Computed values

## monoclinic Li4PtGeO6 (space group C2, no. 5)
DFT-r2SCAN results
formation energy per atom: -1.83 eV/atom

## monoclinic RbTlHfSe3 (space group P21/m, no. 11)
r2SCAN+rVV10 results
calculated Eg^dir (with SOC): 1.22 eV

## hexagonal V5Si3N (space group P63/mcm, no. 193)
DFT-r2SCAN results
bare intraband plasma frequency ħω_p: 2.88 eV
lowest principal unscreened plasma frequency: 2.74 eV
lowest plasmon energy: 18.55 eV
solar absorptance at zero transmittance: 43 %
daylight transmission at 10 nm thickness: 26 %
width of the energy range where the principal components of Re ε differ in sign: 0.00 eV

## rhombohedral La3Pd7Ag2 (space group R-3m, no. 166)
DFT-r2SCAN results
NN Pd–Pd separation: 2.73 Å
shortest Pd–Ag bond length: 2.78 Å
shortest La–Pd bond length: 3.10 Å
shortest La–Ag bond length: 3.18 Å